Simulation summary

Q: What does r²SCAN give for monoclinic strontium magnesium rhenium oxide Sr$_2$MgReO$_6$(31$\bar{1}$) (space group C2/m) (outermost layer O, subsurface O)?
A: The tensile surface stress averaged over directions is 0.1 N/m.

Task: estimate the DD-RSH-CAM result for $\mathrm{Va_{S}}$ in tetragonal copper magnesium gallium sulfide CuMg$_2$GaS$_4$ (space group I$\bar{4}$2m).
Answer: transition level above valence band (+2/0) 1.62 eV, transition level below conduction band (+2/0) 2.34 eV, transition level above valence band (0/-1) 3.80 eV, transition level below conduction band (0/-1) 0.16 eV, transition level above valence band (-1/-2) 3.95 eV and transition level below conduction band (-1/-2) 0.01 eV

Q: What does CCSD(T) embedded in RPA+ give for As interstitial migration in SiC (3C, +1 charge state, unpaired electrons: 2) (remark: If the spin changes on the way, to 0 unpaired electrons, the barrier in r2SCAN could be as low as 3.18 eV; If the spin changes on the way, to 0 unpaired electrons, the barrier in HSE06 could be as low as 3.10 eV; The program warned of lost_moment; The region's orbitals weren't clearly set apart from the rest in both structures, so the two regions may not be alike; this method missed its lab check)?
A: The migration barrier (in all three dimensions) is 3.09 eV.

Task: estimate the r2SCAN+rVV10 result for trigonal Ce$_3$IBr$_7$ (space group P3m1).
Answer: layer thickness between outermost nuclei 3.68 Å, layer strain when freed 0.6 %, layer spacing in the crystal 6.47 Å and shortest contact between layers 3.91 Å

Task: estimate the HSE06 result for the (010) surface of BaSn2O3 (space group C2/c) (ending in 2 Sn over 2 O, from the bulk band edges).
Answer: electron affinity 2.18 eV

Q: What does r2SCAN with HSE06 band edges give for $\mathrm{S_{Zn}}$ in orthorhombic strontium zinc sulfide Sr$_2$ZnS$_3$ (space group Pnma) (remark: further charges may be stable)?
A: The zero phonon line (electron capture at charge -1) is 1.65 eV, the relaxation energy (electron capture at charge -1) is 0.56 eV, the mean phonon energy (electron capture at charge -1) is 29 meV, the lower bound on the Huang Rhys factor (electron capture at charge -1) is 19.6, the classical barrier to nonradiative capture (electron capture at charge -1) is 0.52 eV and the emission peak if radiative (electron capture at charge -1) is 1.08 eV.

Q: What does HSE06 give for the $\mathrm{Al_{Zr}}$–$\mathrm{Ca_{Zr}}$ complex in monoclinic ZrO$_2$ (space group P2$_1$/c) (remark: the host may rearrange around Al_Zr–Ca_Zr(+1); a lower state of Al_Zr–Ca_Zr(+1) may be missing; the host may rearrange around Al_Zr(+1); the host may rearrange around Ca_Zr(0))?
A: The binding energy (positive if they attract) (Fermi level at the host's own trapped hole's level) is 1.32 eV.

Task: estimate the r2SCAN+rVV10 result for the (041) surface of Ta2NiSe5 (space group Cmcm) (ending in Se (out of 3 Se) over Se, half a plane of Ta, Ni, Se, Ta, 3 Se, 2 Se (out of 3 Se) and Se).
Answer: work function 5.15 eV

Q: What does r2SCAN with HSE06 band edges give for Cr on Sn's site in Be2Sn2As3P (space group C2) (in the growth that favours it most)?
A: The formation energy with Fermi level in mid gap is 1.50 eV.

Q: What does HSE06 give for orthorhombic C$_2$H$_6$KN$_4$O$_4$P(010) (space group Fdd2) (outermost layer H (out of NH), subsurface NH (out of NH$_2$), CO, O, H (out of NH$_2$), NH, KP, N (out of NH) and NH$_2$, from the bulk band edges)?
A: The electron affinity is -0.28 eV.

Task: estimate the r2SCAN+rVV10 result for tetragonal Ag$_2$ZnSiTe$_4$(112) (space group I$\bar{4}$) (outermost layer Te, subsurface Ag$_2$ZnSi, from the bulk band edges).
Answer: ionization energy 5.94 eV

Q: What does HSE06 give for antifluorite Mg$_2$C(331) (outermost layer Mg, subsurface C, from the bulk band edges)?
A: The ionization energy is 3.94 eV.

Task: estimate the r2SCAN with HSE06 band edges result for $\mathrm{O_{i}}$ in cubic magnesium zinc oxide Mg$_3$ZnO$_4$ (space group P$\bar{4}$3m) (remark: further charges may be stable).
Answer: unpaired electrons (charge +1) 1, unpaired electrons (charge 0) 0.00 and unpaired electrons (charge -2) 0.00

Task: estimate the HSE06 result for the $\mathrm{Be_{Al}}$–$\mathrm{Y_{Al}}$ complex in aluminum nitride AlN.
Answer: binding energy (positive if they attract) (Be_Al(0) + Y_Al(0) → Be_Al–Y_Al(0)) 0.28 eV and binding energy (positive if they attract) (Be_Al(-1) + Y_Al(0) → Be_Al–Y_Al(-1)) 0.17 eV

Q: What does HSE06 give for Si on Hf's site next to a vacancy of Hf in monoclinic HfO2 (space group P21/c) (remark: Si_Hf–v_Hf(-4) may not be converged; Si_Hf–v_Hf can rearrange into a lower defect; v_Hf(-4) may not be converged)?
A: The binding energy (positive if they attract) (Fermi level at mid-gap) is 2.36 eV.

Q: What does r2SCAN with HSE06 band edges give for $\mathrm{N_{S}}$ in orthorhombic cadmium zinc sulfide CdZnS$_2$ (space group Pmc2$_1$) (site 2b at 0.5 0.35 0.85)?
A: The zero phonon line (electron capture at charge 0) is 1.91 eV, the relaxation energy (electron capture at charge 0) is 0.38 eV, the mean phonon energy (electron capture at charge 0) is 32 meV, the lower bound on the Huang Rhys factor (electron capture at charge 0) is 11.9, the classical barrier to nonradiative capture (electron capture at charge 0) is 1.51 eV and the emission peak if radiative (electron capture at charge 0) is 1.52 eV.